DFT results

Within r2SCAN, Cr at the Σ13 (314̄0)[0001] symmetric tilt grain boundary in hcp Ru (replacing Ru at the most compressed boundary site, coverage of one solute atom per 0.83 nm²) (remark: this method missed its lab check) is found to have an E_seg relative to a substitutional site in bulk Ru (negative if bound) of -0.33 eV.